Calculated properties

crystal, symmetry, functional, average interband ε₂ between 800 and 2500 nm
CoTi2, "Cmcm, no. 63", r²SCAN, 37